DFT results

At the r2SCAN+rVV10 level, the reaction Si-O + HF → Si-F + H-O of one molecule with one Si-O bond in densified amorphous SiO2 (at one 1.63 Å bond picked as typical, with the attacked Si bonded to 4 O, and the leaving O to 2 Si at an angle of 131° to the bond, with the molecule beside it, before it reacts) (remark: the glass is a bond-switching model) shows a Bader charge on the attacked Si atom of 3.26 e, a q$_{Bader}$(leaving O) of -1.63 e, a Bader charge q of the F from the incoming molecule of -0.80 e and a transferred-H Bader charge of 0.76 e. At the r2SCAN+rVV10 level, the reaction Si-C + HF → Si-F + H-C of one molecule with one Si-C bond in hydrogen-free silicon oxycarbide glass with 9 atomic percent carbon (simulated as Si$_{42}$C$_{10}$O$_{64}$) (at one 1.89 Å bond picked as typical, with the attacked Si bonded to 2 O and 2 C, and the leaving C to 4 Si at angles of 82°, 112° and 120° to the bond, in the product) (remark: the glass is a bond-switching model) shows a Bader charge on the attacked Si atom of 3.11 e, a q$_{Bader}$(leaving C) of -2.08 e, a Bader charge q of the F from the incoming molecule of -0.86 e and a transferred-H Bader charge of 0.01 e. At the r2SCAN+rVV10 level, the reaction Si-C + H2O → Si-OH + H-C of one molecule with one Si-C bond in amorphous Si$_{28}$B$_{24}$N$_{54}$C$_8$H$_{10}$ cell representing SiBCN with 8 at.% H (at one 1.93 Å bond picked for a low transition state, with the attacked Si bonded to 3 N and 1 C, and the leaving C to 2 B and 2 Si at angles of 95°, 112° and 129° to the bond, before the molecule comes) (remark: the glass is a bond-switching model) shows a Bader charge on the attacked Si atom of 2.89 e and a q$_{Bader}$(leaving C) of -2.44 e. According to r2SCAN+rVV10, the reaction Si-O + H2O → Si-OH + H-O of one molecule with one Si-O bond in a-HfSiO$_4$ (in the product state after cleavage of one typical Si–O bond (length 1.62 Å, Si–O–Si angle 140°, Si center bound to 4 O, departing O to 2 Si)) (remark: a learned potential made the glass; other bonds change too) has a Bader charge on the attacked Si atom of 3.24 e, a q$_{Bader}$(leaving O) of -1.48 e, a Bader charge q of the O from the incoming molecule of -1.44 e and a transferred-H Bader charge of 0.68 e. According to r2SCAN+rVV10, the reaction Si-CH3 + NH3 → Si-NH2 + CH4 of one molecule with one Si-CH3 bond in a-SiCN:H (39 at.% H, Si$_{36}$N$_{22}$C$_{28}$H$_{54}$) (unreacted molecule next to one representative bond, d(Si–C) = 1.87 Å, attacked Si bound to 2 N + 2 C, leaving C to 3 H + 1 Si, angles to the bond at C = 107°, 111°, 115°) (remark: the glass is a bond-switching model; other bonds change too) has a Bader charge on the attacked Si atom of 2.91 e, a q$_{Bader}$(leaving C) of -0.69 e, a Bader charge q of the N from the incoming molecule of -1.37 e and a transferred-H Bader charge of 0.46 e. At the r2SCAN+rVV10 level, the reaction Si-O + H2O → Si-OH + H-O of one molecule with one Si-O bond in a-MgSiO$_3$ (at one 1.6 Å bond picked for a low transition state, with the attacked Si bonded to 4 O, and the leaving O to 1 Si and 3 Mg at angles of 116°, 118° and 139° to the bond, at the transition state) (remark: a learned potential made the glass; other bonds change too; the attacked bond doesn't fully break) shows a Bader charge on the attacked Si atom of 3.22 e, a q$_{Bader}$(leaving O) of -1.53 e, a Bader charge q of the O from the incoming molecule of -1.40 e and a transferred-H Bader charge of 0.66 e. At the r2SCAN+rVV10 level, the reaction Si-O + H2O → Si-OH + H-O of one molecule with one Si-O bond in organosilicate glass (SiCOH) with one methyl group to each Si (modelled as Si22C22O33H66) (at one 1.63 Å bond picked as typical, with the attacked Si bonded to 3 O and 1 C, and the leaving O to 2 Si at an angle of 148° to the bond, before the molecule comes) (remark: the glass is a bond-switching model) shows a Bader charge on the attacked Si atom of 3.15 e and a q$_{Bader}$(leaving O) of -1.65 e. At the r2SCAN+rVV10 level, the reaction Si-N + H2S → Si-SH + H-N of one molecule with one Si-N bond in a-SiN:H ([H] = 20 at.%, cell composition Si$_{44}$N$_{62}$H$_{26}$) (product, from one representative scissile bond (1.75 Å) with the attacked Si centre bound to 4 N and the leaving-group N bound to 3 Si at 112° and 124° to the scissile bond) (remark: the glass is a bond-switching model; other bonds change too; the attacked bond doesn't fully break) shows a Bader charge on the attacked Si atom of 3.01 e, a q$_{Bader}$(leaving N) of -1.97 e, a Bader charge q of the S from the incoming molecule of -0.62 e and a transferred-H Bader charge of 0.43 e. At the r2SCAN+rVV10 level, the reaction Si-O + NH3 → Si-NH2 + H-O of one molecule with one Si-O bond in organosilicate glass (SiCOH) with one methyl group to three Si (modelled as Si30C10O55H30) (at one 1.63 Å bond picked for a low product, with the attacked Si bonded to 3 O and 1 C, and the leaving O to 2 Si at an angle of 151° to the bond, in the product) (remark: the glass is a bond-switching model) shows a Bader charge on the attacked Si atom of 3.11 e, a q$_{Bader}$(leaving O) of -1.50 e, a Bader charge q of the N from the incoming molecule of -1.63 e and a transferred-H Bader charge of 0.65 e. According to r2SCAN+rVV10, the reaction Si-H + HF → Si-F + H2 of one molecule with one Si-H bond in non-crystalline SiC hydrogenated to 42 at.% H (cell formula Si$_{40}$C$_{44}$H$_{60}$) (at one 1.49 Å bond picked as typical, with the attacked Si bonded to 2 H and 2 C, and the leaving H to 1 Si, in the product) (remark: the glass is a bond-switching model) has a Bader charge on the attacked Si atom of 2.87 e and a Bader charge q of the F from the incoming molecule of -0.89 e. According to r2SCAN+rVV10, the reaction Si-O + H2O → Si-OH + H-O of one molecule with one Si-O bond in amorphous SiO_x (x = 1.75) in a supercell of composition Si$_{40}$O$_{70}$ (in the product state after cleavage of one typical Si–O bond (length 1.62 Å, Si–O–Si angle 127°, Si center bound to 4 O, departing O to 2 Si)) (remark: the glass is a bond-switching model) has a Bader charge on the attacked Si atom of 3.25 e, a q$_{Bader}$(leaving O) of -1.50 e, a Bader charge q of the O from the incoming molecule of -1.47 e and a transferred-H Bader charge of 0.69 e. According to r2SCAN+rVV10, the reaction Si-O + H2O → Si-OH + H-O of one molecule with one Si-O bond in amorphous SiOCN with 11% H (modelled as Si40O40N18C10H14) (at one 1.67 Å bond picked for a low product, with the attacked Si bonded to 3 O and 1 C, and the leaving O to 2 Si at an angle of 172° to the bond, before the molecule comes) (remark: the glass is a bond-switching model) has a Bader charge on the attacked Si atom of 3.09 e and a q$_{Bader}$(leaving O) of -1.64 e.